Computed values

crystal; symmetry; system; functional; result
Ni2AuSn; Amm2; -; r²SCAN; density of states within about 0.2 eV of the Fermi level 0.647 states/eV per atom
cubic double perovskite Sr2AlTaO6; -; uniaxially strained by +1% along [110]; r²SCAN; "median energy of the optical transitions 9.695 eV; energy relative to the unstrained cell 1.007 meV/atom; uniaxial stress, positive in tension 2.969 GPa"